| compound | symmetry | case | theory | remark | result |
|---|---|---|---|---|---|
| rhombohedral lanthanum aluminium oxide | R-3c | oxygen–aluminum divacancy, in its lowest form at each charge | hybrid DFT (HSE06) | rough, as the host's stress is far from linear; the supercell may bias an open shell's anisotropy; it may have changed its form; not checked against measurements | transition level above the valence band top at -2% biaxial strain in the (001) plane (-2/-3) 4.759 eV |
| ferroelectric orthorhombic hafnium(IV) oxide | - | oxygen divacancy, in its lowest form at each charge | hybrid DFT (HSE06) | the pair may not be bound; a doubtful electronic state; its two charges lie on unlike sites or axes; a charge isn't stable at this strain; not checked against measurements | transition level above the valence band top at -2% biaxial strain in the (001) plane (+4/+2) 3.709 eV |